DFT results

DFT (PBEsol) gives CoCu7Al2 (Pm) an average bond length from Cu to its 12 closest atoms of 2.566 Å and an average bond length from Co to its 12 closest atoms of 2.549 Å.

r2SCAN meta-GGA gives orthorhombic W2Ru2Cu3Ni (Fmmm, No. 69) an average bond length from Cu to its 12 closest atoms of 2.645 Å.

DFT (PBEsol) predicts that orthorhombic MoAl3Cu2 (Imm2, No. 44) has an average bond length from Cu to its 12 closest atoms of 2.738 Å.

r2SCAN meta-GGA predicts that monoclinic Ti8CdCu3 (C2/m, No. 12) has an average bond length from Cu to its 12 closest atoms of 2.820 Å and an average bond length from Cd to its 12 closest atoms of 2.858 Å.

r2SCAN meta-GGA predicts that orthorhombic Ti2Ta2Pt4Al3Cu5 (Fmm2, No. 42) has an average bond length from Cu to its 12 closest atoms of 2.735 Å.

r2SCAN meta-GGA gives monoclinic Cu8Sn3 (C2/m, No. 12) an average bond length from Cu to its 12 closest atoms of 2.731 Å.

DFT (PBEsol) gives CoCu5Pd3 (Imm2) an average bond length from Cu to its 12 closest atoms of 2.603 Å.

r2SCAN meta-GGA predicts that FeCuPt3Pd4 (Fmm2) has an average bond length from Cu to its 12 closest atoms of 2.710 Å.

r2SCAN meta-GGA gives monoclinic Ni4CuAuAl10 (C2, No. 5) an average bond length from Cu to its 12 closest atoms of 2.639 Å and an average bond length from Au to its 12 closest atoms of 2.706 Å.

DFT (PBEsol) gives Ni5Co3Cu3 (Cm) an average bond length from Cu to its 12 closest atoms of 2.472 Å and an average bond length from Co to its 12 closest atoms of 2.467 Å.

r2SCAN meta-GGA gives orthorhombic MoCu2Ru2Ni3 (Pmm2, No. 25) an average bond length from Cu to its 12 closest atoms of 2.587 Å.

DFT (PBEsol) predicts that Ni6Ag2CoCu3Sn4 (Cm) has an average bond length from Cu to its 12 closest atoms of 2.678 Å and an average bond length from Co to its 12 closest atoms of 2.685 Å.